First-principles data

As vacancy decorated with 2 F atoms in the interfacial region of Al2O3 on cation-terminated In0.5Ga0.5As(001), interface 1 (cation-terminated upper (001) face of In0.5Ga0.5As under Al2O3), 2.0 Å into In0.5Ga0.5As by r2SCAN (remark: one site in one model; shallow levels aren't counted) -> stable charge from the valence band maximum to the conduction band minimum of In0.5Ga0.5As 1 e